GGA-PBEsol predicts that HfPN₃ (space group No. 38) has an atomic volume of 14.3 Å³ per atom.

PBE+D3(BJ) predicts that indium monotelluride (InTe) (space group No. 194) (under biaxial strain of -1.2% in the (0001) plane) has an out-of-plane strain normal to (0001) of 0.649 %.